Simulation summary

r2SCAN+rVV10, calibrated run on TlTa4Hf16C16Sb8 (P-3m1, #164), element: Sb finished: ¹²¹Sb Mössbauer isomer shift = -2.25 mm/s